Calculated properties

We ran HSE06 on Be$_2$TeO (P-4m2, No. 115) and found that its density of states within about 0.4 eV of the Fermi level is 0.076 states/eV per atom.

When LaAg$_3$Au (Imm2, No. 44) is calculated with mBEEF, the density of states within about 0.4 eV of the Fermi level is 0.417 states/eV per atom.

When Gd$_3$ZrO (P-4m2, No. 115) (-1.5% uniaxial deformation along [001]) is calculated with r²SCAN+SOC, the density of states within about 0.4 eV of the Fermi level is 0.888 states/eV per atom, the largest spin moment on one atom is 6.932 μB and the largest orbital moment on one atom, in size is 0.015 μB.

We ran r²SCAN on CoPtNi$_2$ (F222, No. 22) and found that its density of states within about 0.4 eV of the Fermi level is 0.959 states/eV per atom, its spin polarisation near the Fermi level is -69.97 % and its largest spin moment on one atom is 2.059 μB.

When Pt$_5$S$_3$Se$_5$Te$_2$ (P3m1, No. 156) (under 4 GPa) is calculated with rVV10, the density of states within about 0.4 eV of the Fermi level is 0.312 states/eV per atom.

We ran rVV10 on ordered GeS$_{0.5}$Se$_{1.5}$ (P-1, No. 2) and found that its density of states within about 0.4 eV of the Fermi level is 0.511 states/eV per atom.

We ran HSE06+D3(BJ) on V$_3$MoS$_5$Se$_3$ (P3m1, No. 156) and found that its density of states within about 0.4 eV of the Fermi level is 0.076 states/eV per atom, its spin polarisation near the Fermi level is -46.83 % and its largest spin moment on one atom is 1.048 μB.

When Ti$_6$Co$_4$CuAg (I4/mmm, No. 139) is calculated with rVV10, the density of states within about 0.4 eV of the Fermi level is 1.172 states/eV per atom, the spin polarisation near the Fermi level is 19.85 % and the largest spin moment on one atom is 0.806 μB.

We ran BLYP on La$_3$Hf$_2$ScGa$_6$ (Cmmm, No. 65) and found that its density of states within about 0.4 eV of the Fermi level is 0.788 states/eV per atom.

We ran HISS on BaNbO3 (Cmmm) (on the lattice of SrNbO3) and found that its density of states within about 0.4 eV of the Fermi level is 0.202 states/eV per atom.

When Cu$_2$CdGeTe$_2$Se$_2$ (Fmm2, No. 42) is calculated with PBEsol, the density of states within about 0.4 eV of the Fermi level is 0.148 states/eV per atom, the shear modulus (Hill average) is 22.23 GPa, the Young's modulus (Hill average) is 59.25 GPa, the highest zone-centre vibration of the computed cell is 238.5 cm⁻¹, the Poisson's ratio (Hill average) is 0.333 and the longitudinal speed of sound in a polycrystal is 3.853 km/s.

When ordered Ba$_{0.5}$Ca$_{0.5}$Si$_2$ (C222$_1$, No. 20) is calculated with PBEsol, the density of states within about 0.4 eV of the Fermi level is 0.232 states/eV per atom, the shear modulus (Hill average) is 30.78 GPa, the Young's modulus (Hill average) is 79.26 GPa, the highest zone-centre vibration of the computed cell is 436.9 cm⁻¹, the energy of mixing from BaSi2 and CaSi2 in the P4332 structure is 6.313 meV/atom and the Poisson's ratio (Hill average) is 0.287.